{"compound": "Ge0.9375Si0.0625–Si heterointerface (substrate: Si(001))", "method": "HSE06 with spin–orbit coupling", "CBO (Si relative to Ge0.9375Si0.0625) [eV]": -0.360, "VBO (Ge0.9375Si0.0625 relative to Si) [eV]": 0.984, "calculated band gap Eg of Ge0.9375Si0.0625 [eV]": 0.498, "calculated band gap Eg of Si [eV]": 1.12}